Computed values

La$_3$Ni$_2$O$_8$Ra (Amm2, no. 38) by r2SCAN+U → n(O 2p) per atom summed over filled states 5.0, centre of gravity of the occupied O 2p states with respect to the top of the valence band -2.40 eV
B$_6$Pd$_{12}$Sr (R-3m, no. 166) by DFT-r2SCAN → n(Pd 4d) per atom summed over filled states 9.2, centroid of the occupied Pd 4d PDOS (E$_F$ = 0) -3.67 eV, n(B 2p) per atom summed over filled states 2.3, centroid of the occupied B 2p PDOS (E$_F$ = 0) -4.49 eV
Br$_4$GdH$_2$Y (P-6m2, no. 187) by r2SCAN+rVV10 → n(Gd 5d) per atom summed over filled states 1.9, n(Gd 4f) per atom summed over filled states 7.1, centre of gravity of the occupied Gd 4f states with respect to the top of the valence band -3.73 eV, n(Y 4d) per atom summed over filled states 1.8, n(H 1s) per atom summed over filled states 1.2, centre of gravity of the occupied H 1s states with respect to the top of the valence band -2.22 eV
Ba3SiSe5 (Pnma) by r2SCAN+rVV10 → n(Ba 5p) per atom summed over filled states 6.0, centre of gravity of the occupied Ba 5p states with respect to the top of the valence band -12.55 eV, n(Si 3p) per atom summed over filled states 2.4, n(Se 4p) per atom summed over filled states 5.1, centre of gravity of the occupied Se 4p states with respect to the top of the valence band -1.88 eV
Cl$_4$F$_2$OsRb$_2$ (I4/mmm, no. 139) by r2SCAN+rVV10 → n(Rb 4p) per atom summed over filled states 6.0, centre of gravity of the occupied Rb 4p states with respect to the top of the valence band -10.19 eV, n(Os 5d) per atom summed over filled states 5.8, centre of gravity of the occupied Os 5d states with respect to the top of the valence band -3.65 eV, n(Cl 3p) per atom summed over filled states 5.5, centre of gravity of the occupied Cl 3p states with respect to the top of the valence band -3.36 eV
Na5BrCl4 (R-3m) by DFT-r2SCAN → n(Br 4p) per atom summed over filled states 5.7, centre of gravity of the occupied Br 4p states with respect to the top of the valence band -0.95 eV, n(Cl 3p) per atom summed over filled states 5.8, centre of gravity of the occupied Cl 3p states with respect to the top of the valence band -1.64 eV
B$_2$BaO$_6$Zr (R-3, no. 148) by DFT-r2SCAN → n(Ba 5p) per atom summed over filled states 5.9, centre of gravity of the occupied Ba 5p states with respect to the top of the valence band -10.54 eV, n(Zr 4d) per atom summed over filled states 1.8, centre of gravity of the occupied Zr 4d states with respect to the top of the valence band -3.66 eV, n(B 2p) per atom summed over filled states 1.0, centre of gravity of the occupied B 2p states with respect to the top of the valence band -4.31 eV
CrCmTeO$_6$ (P-31c, no. 163) by r2SCAN+U → n(Te 5s) per atom summed over filled states 0.7, centre of gravity of the occupied Te 5s states with respect to the top of the valence band -9.88 eV, n(Te 5p) per atom summed over filled states 1.2, centre of gravity of the occupied Te 5p states with respect to the top of the valence band -6.09 eV, n(O 2p) per atom summed over filled states 5.0, centre of gravity of the occupied O 2p states with respect to the top of the valence band -3.22 eV